Q: What does MACE-MPA-0 (machine-learned potential) give for TiWAl6 [C2/m]?
A: The softest optical mode frequency at q = 0 (negative if unstable) is 145.1 cm^-1.